Computed values

formula & space group & method & result \\
\hline
In$_2$RuY$_4$ & C2/m & DFT-r2SCAN & interband ε2 (0.5 eV) 66; interband ε2 (0.75 eV) 43; interband ε2 (1 eV) 28; interband ε2 (1.25 eV) 21; interband ε2 (1.5 eV) 20; interband ε2 (2 eV) 17 \\
Al$_2$CuBa & R$\bar{3}$m & DFT-r2SCAN & resistivity times mean free path along worst axis 26.5 ×10⁻¹⁶ Ω m²; spin polarisation of current -8 % \\
rubidium potassium zinc antimonide Rb2K2ZnSb2 & R-3m & r2SCAN+rVV10 & field gradient Vzz (Rb) 5.45 ×10²¹ V/m²; field gradient's asymmetry (Rb) 0.00; quadrupole coupling size (Rb) 17.6 MHz; highest NQR line (Rb) 8.80 MHz; field gradient Vzz (K) 0.33 ×10²¹ V/m²; field gradient's asymmetry (K) 0.00 \\
AlMnCoO$_4$ & P4$_1$22 & r2SCAN+U shifted to the HSE06 gap & refractive index at 589 nm (across c) 2.15; refractive index at 589 nm (along c) 1.92 \\